First-principles data

crystal	symmetry	system	theory	result
monoclinic Ba$_{2}$BiSb$_{3}$ (barium bismuth antimonide)	C2/m	-	PBEsol	Θ$_{D}$ (elastic) 115.1 K
tetragonal Ti$_{2}$Co$_{2}$Ni$_{2}$GaAl	P$\bar{4}$m2	neutral Co on the Ti site (site 2 of 2), supercell size: 32 atoms	PBEsol	D(E) averaged from about 0.4 eV below to about 0.4 eV above E$_{F}$ 0.866 states/eV per atom; spin polarization ratio near the Fermi energy -13.01 %; net spin magnetization integrated over the cell 4.02 μ_B; maximum spin magnetic moment on a single atom 1.214 μ_B
UFe2P2	P4/nmm	point defect Mn_Fe (4-fold site), dopant: Mn, 25%	AM05	net spin magnetization integrated over the cell 0.000 μ_B; maximum spin magnetic moment on a single atom 0.000 μ_B
rhombohedral Ga$_{2}$Al$_{5}$Sb$_{7}$ (gallium aluminum antimonide)	R3m	neutral Sb vacancy defect (site 7 of 7), 42-atom simulation cell, with respect to the elemental phases	PET-MAD-S 1.6+D3(BJ) (machine-learned potential)	formation energy 3.78 eV